Calculated properties

When BF₃ adsorbed on the clean C54 TiSi₂(001) surface (intact molecule, surface coverage 0.64 nm^-2) is calculated with optB88-vdW (remark: the thin slab distorts; the surface is metastable, as it has a lower form), the shortest bond length between an F atom of the adsorbate and an Ti atom of the surface is 2.21 angstrom.
When adsorbed CH₃F on clean TiN(100) (intact molecule, surface coverage 0.86 nm^-2) is calculated with rev-vdW-DF2 (remark: the program warned about an electronic state), the shortest bond length between an F atom of the adsorbate and an Ti atom of the surface is 2.38 angstrom.